Computed values

compound & space group & method & remark & highest zone-center phonon frequency [cm⁻¹] \\
\hline
Na$_2$SrI$_4$ & #12 & DFT-r2SCAN & without LO-TO splitting & 158 \\